Computed values

(11-20) Al3GaBAs5 surface in R3m, 5.8-Å-thick slab by PET-OMAD-S+D3(BJ) (machine-learned potential) → surface energy γ 0.90 J m-2
RbLiCl2 in Cmcm, (100) surface, 10.2 Å film by HSE06 → electron affinity χ 1.33 eV